First-principles data

According to r2SCAN+rVV10, the reaction Si-O + HBr → Si-Br + H-O of one molecule with one Si-O bond in amorphous SiOCN containing 11 atomic percent hydrogen (modeled as Si40O40N18C10H14) (one representative site, d(Si–O) = 1.62 Å, ∠Si–O–Si = 120°, attacked Si bound to 3 O + 1 N, leaving O to 2 Si) (remark: the glass is a bond-switching model; the highest of 2 saddles; the attacked bond doesn't fully break; the search may have missed a lower form) has a zero-point correction to the transition-state energy (relative to the free gas and the empty glass) of 0.03 eV.
At the r2SCAN+rVV10 level, the reaction Si-O + H2S → Si-SH + H-O of one molecule with one Si-O bond in organosilicate glass (SiCOH) in porous form (methyl:Si = 2:3, cell formula Si27C18O45H54) (one representative site, d(Si–O) = 1.62 Å, ∠Si–O–Si = 141°, attacked Si bound to 3 O + 1 C, leaving O to 2 Si) (remark: this method missed its lab check on reaction energies; the glass is a bond-switching model) shows a free energy of reaction (each gas at 1 bar, 25 °C) of 1.27 eV, a free energy of reaction (each gas at 1 bar, 400 °C) of 1.84 eV and a free energy of reaction (each gas at 1 bar, 900 °C) of 2.53 eV.
According to r2SCAN+rVV10, one HCl molecule on suspended monolayer hexagonal BN with a 13-atom hole of the three rings around one B whose 9 rim atoms are each passivated by one H (at the transition state for permeation) has a distance of its centre of mass from the sheet's mid-plane of 0.49 Å, a lateral distance of its centre of mass from the defect's centre of 0.10 Å, an acute angle between the line from the molecule's Cl to its H and the sheet's normal of 76 degrees, a Bader charge of the molecule of -0.01 e, a shortest distance from the molecule's H to the sheet's H of 1.84 Å and a shortest distance from the molecule's Cl to the sheet's H of 2.92 Å.
At the r2SCAN level, a Ga atom (bonded to 4 O; to 5 O without the defect; 2.28 Å from the defect) at interstitial H (charge +1; as a hydroxyl; nearest metals Ga at 2.3 Å, Ga at 2.6 Å, Ga at 2.8 Å, Ga at 2.8 Å and Ga at 2.8 Å) in amorphous In-Ga oxide (In:Ga = 1:5) (remark: such values missed their lab check; a learned potential made the glass) shows a quadrupole coupling C_Q of ⁷¹Ga of 17.8 MHz and a field-gradient asymmetry η of 0.34.
According to ωB97M-V/SMD//B3LYP-D4, the first intermediate in the aqueous cleavage of the Si-Ge bond of Si(GeH3)3-GeH3 (a cluster model of SiGe) by OH⁻ with N(CH3)4⁺ (3 further explicit waters, etchant at 1 mol/L, its parts already together, associative path; at this point: adduct) has a Si-Ge Wiberg bond order (bond to the leaving group) of 0.96, an intrinsic atomic orbital charge on the central Si of 0.47 e, an intrinsic atomic orbital charge on the leaving Ge of 0.20 e and a Si-O Wiberg bond order (new bond) of 0.51.
According to r2SCAN, an O atom (bonded to 3 Ga; 3.54 Å from the defect) at an O vacancy with one H 3.0 Å away (charge -1; as H on metal; the missing O was bonded to 3 Ga; the metals nearest to the vacant site are Ga at 1.5 Å, Ga at 1.8 Å, Ga at 2.3 Å, Ga at 3.2 Å and Ga at 3.5 Å) in Ga2O3 with an amorphous structure (remark: such values missed their lab check; a learned potential made the glass; metals trap two of the electrons) has a quadrupole coupling C_Q of ¹⁷O of 5.56 MHz and a field-gradient asymmetry η of 0.23.
At the r2SCAN+rVV10 level, palladium cluster containing 4 atoms, supported on platinum(111) (most stable structure located, not reacted with the substrate) (remark: this method missed its lab check; the program warned about an electronic state; this method wrongly makes the bulk metal magnetic) shows an energy per atom relative to the bulk metal of 0.47 eV.
According to HSE06, Fe on Al's site in zinc-blende AlAs (F-43m) (in its lowest form at each charge) (remark: not checked against measurements) has an isotropic principal value of the elastic dipole (positive if it expands the crystal) (charge -1, Fermi level at the valence band top) of 1.2 eV.